r2SCAN predicts that La3Au4Ga2 (space group #12) has a bare intraband plasma frequency ħω_p of 3.59 eV, a smallest principal Drude plasma energy ħω_p of 3.27 eV, a lowest plasmon energy ħω_pl of 12.35 eV, a plasmonic FOM (−Re ε/Im ε) at 633 nm of 0.47, a solar absorptance α_s (opaque) of 40 % and a fraction of daylight transmitted by a 10-nm-thick film of 34 %. r2SCAN gives Mg2ZrPt5 (space group #139) a bare intraband plasma frequency ħω_p of 4.27 eV, a smallest principal Drude plasma energy ħω_p of 4.13 eV, a lowest plasmon energy ħω_pl of 22.03 eV, a solar absorptance α_s (opaque) of 44 %, a fraction of daylight transmitted by a 10-nm-thick film of 14 % and a width of the energy range where the principal components of Re ε differ in sign of 0.00 eV. r2SCAN predicts that CaLa2Zn2 (space group #63) has a bare intraband plasma frequency ħω_p of 2.64 eV, a smallest principal Drude plasma energy ħω_p of 2.21 eV, a lowest plasmon energy ħω_pl of 11.35 eV, a plasmonic FOM (−Re ε/Im ε) at 633 nm of 0.50, a solar absorptance α_s (opaque) of 34 % and a fraction of daylight transmitted by a 10-nm-thick film of 26 %. r2SCAN predicts that YHfPd2 (space group #123) has a bare intraband plasma frequency ħω_p of 5.13 eV, a smallest principal Drude plasma energy ħω_p of 3.90 eV, a lowest plasmon energy ħω_pl of 11.43 eV, a plasmonic FOM (−Re ε/Im ε) at 633 nm of 0.52, a solar absorptance α_s (opaque) of 41 % and a fraction of daylight transmitted by a 10-nm-thick film of 47 %. r2SCAN predicts that Sc2Ir3PtSi4 (space group #115) has a bare intraband plasma frequency ħω_p of 3.93 eV, a smallest principal Drude plasma energy ħω_p of 2.41 eV, a lowest plasmon energy ħω_pl of 21.11 eV, a plasmonic FOM (−Re ε/Im ε) at 633 nm of 0.28, a solar absorptance α_s (opaque) of 44 % and a fraction of daylight transmitted by a 10-nm-thick film of 34 %. r2SCAN gives Hf6SnBi (space group #200) a bare intraband plasma frequency ħω_p of 4.05 eV, a plasmonic FOM (−Re ε/Im ε) at 633 nm of 0.03, a solar absorptance α_s (opaque) of 42 %, a fraction of daylight transmitted by a 10-nm-thick film of 26 % and an average interband dielectric loss factor ε″ over the 800–2500 nm band of 35. r2SCAN predicts that Lu5In3O (space group I4/mcm) has a bare intraband plasma frequency ħω_p of 1.64 eV, a smallest principal Drude plasma energy ħω_p of 1.53 eV, a lowest plasmon energy ħω_pl of 13.54 eV, a plasmonic FOM (−Re ε/Im ε) at 633 nm of 0.30, a solar absorptance α_s (opaque) of 43 % and a fraction of daylight transmitted by a 10-nm-thick film of 32 %. r2SCAN predicts that YAu4Al3 (space group #123) has a bare intraband plasma frequency ħω_p of 6.08 eV, a smallest principal Drude plasma energy ħω_p of 5.09 eV, a lowest plasmon energy ħω_pl of 10.80 eV, a plasmonic FOM (−Re ε/Im ε) at 633 nm of 0.77, a solar absorptance α_s (opaque) of 27 % and a fraction of daylight transmitted by a 10-nm-thick film of 28 %. r2SCAN gives CaLa2GaO (space group P4/mmm) a bare intraband plasma frequency ħω_p of 3.06 eV, a smallest principal Drude plasma energy ħω_p of 2.47 eV, a lowest plasmon energy ħω_pl of 7.85 eV, a plasmonic FOM (−Re ε/Im ε) at 633 nm of 0.16, a solar absorptance α_s (opaque) of 46 % and a fraction of daylight transmitted by a 10-nm-thick film of 30 %. r2SCAN gives Rh4Zn2AlSn (space group P4/mmm) a bare intraband plasma frequency ħω_p of 4.81 eV, a lowest plasmon energy ħω_pl of 18.88 eV, a solar absorptance α_s (opaque) of 46 %, a fraction of daylight transmitted by a 10-nm-thick film of 24 %, a width of the energy range where the principal components of Re ε differ in sign of 0.00 eV and an average interband dielectric loss factor ε″ over the 800–2500 nm band of 19. r2SCAN gives Co2Ni5Cu (space group #71) a bare intraband plasma frequency ħω_p of 5.69 eV, a smallest principal Drude plasma energy ħω_p of 5.14 eV, a plasmonic FOM (−Re ε/Im ε) at 633 nm of 0.58, a solar absorptance α_s (opaque) of 29 %, a fraction of daylight transmitted by a 10-nm-thick film of 19 % and a width of the energy range where the principal components of Re ε differ in sign of 0.00 eV. r2SCAN predicts that Gd3GaO (space group #221) has a bare intraband plasma frequency ħω_p of 2.33 eV, a lowest plasmon energy ħω_pl of 9.00 eV, a plasmonic FOM (−Re ε/Im ε) at 633 nm of 0.25, a solar absorptance α_s (opaque) of 44 %, a fraction of daylight transmitted by a 10-nm-thick film of 26 % and an average interband dielectric loss factor ε″ over the 800–2500 nm band of 28.